Calculated properties

Q: What does r²SCAN on r²SCAN+rVV10 geometries give for a Cl atom (bonded to 2 La of the surface) of reacted SiHCl3 (split into Cl2HSi (on La and O) and Cl (on La)) on bare hexagonal La2O3(0001) (coverage 0.83 per nm²) (remark: other products may be lower)?
A: The Cl Bader charge (ground state) is -0.78 e.

Q: What does r²SCAN on r²SCAN+rVV10 geometries give for a Cl atom (bonded to 2 Cu of the surface) of the adsorbed product of the step SiH2Cl2 → SiH2Cl* + Cl* on bare Cu(110) slab (coverage 0.93 per nm²) (remark: the product may have lower forms)?
A: The Cl Bader charge (ground state) is -0.56 e, the Bader charge on core-ionised Cl, counting the hole's positive charge is -0.01 e and the core-hole-induced increase in the adsorbate's Bader electron count (overestimates CT) is 0.50.

Task: estimate the r²SCAN on r²SCAN+rVV10 geometries result for a Cl atom (bonded to Hf; accepting 2 H bonds from O) of intact adsorbed HfCl4 on hydroxylated m-HfO₂(1̄11) with 2.3 terminal OH, 2.3 bridging OH and 2.3 H₂O per nm² (coverage 0.76 per nm²) (remark: a bond of the surface opens).
Answer: Cl Bader charge (ground state) -0.67 e, Bader charge on core-ionised Cl, counting the hole's positive charge 0.04 e and core-hole-induced increase in the adsorbate's Bader electron count (overestimates CT) 0.17

Q: What does r²SCAN on r²SCAN+rVV10 geometries give for a Cl atom (bonded to Ge of the surface) of the adsorbed product of the step ZrCl4 → ZrCl3* + Cl* on bare Ge(100) in the p(2×2) buckled-dimer reconstruction (coverage 0.78 per nm²) (remark: the product may have lower forms)?
A: The Cl Bader charge (ground state) is -0.56 e, the Bader charge on core-ionised Cl, counting the hole's positive charge is 0.07 e and the core-hole-induced increase in the adsorbate's Bader electron count (overestimates CT) is 0.30.

Q: What does r²SCAN on r²SCAN+rVV10 geometries give for a Cl atom (bonded to 2 Zn of the surface) of reacted AlCl3 (split into AlCl2 (on F and O) and Cl (on Zn)) on wurtzite ZnO(101̄0) fluorinated to 11.9 F/nm² (coverage 0.75 per nm²) (remark: the surface is metastable, as it has a lower form; other products may be lower)?
A: The Cl Bader charge (ground state) is -0.58 e, the Bader charge on core-ionised Cl, counting the hole's positive charge is 0.07 e and the core-hole-induced increase in the adsorbate's Bader electron count (overestimates CT) is 0.32.

Q: What does r²SCAN on r²SCAN+rVV10 geometries give for a Cl atom (bonded to Sn; Cl-Sn 2.34 Å) of intact adsorbed SnCl4 on dimerized Si(100) (2×1) fully covered by OH/H pairs, one per dimer, with the OH groups in line along one side of the row (coverage 0.85 per nm²) (remark: the surface is metastable, as it has a lower form; at best metastable, as a reacted form is lower)?
A: The Cl Bader charge (ground state) is -0.55 e.

Task: estimate the r²SCAN on r²SCAN+rVV10 geometries result for a Cl atom (bonded to Si of the surface) of reacted ClF3 (split into Cl (on Si) and 3 × F (on Si)) on Si₀.₅Ge₀.₅(100) with all dimers as OH–Si–Ge–H, alternating in orientation along the row (coverage 0.82 per nm²) (remark: one random arrangement of the alloy; other products may be lower).
Answer: Cl Bader charge (ground state) -0.75 e, Bader charge on core-ionised Cl, counting the hole's positive charge 0.02 e and core-hole-induced increase in the adsorbate's Bader electron count (overestimates CT) 0.23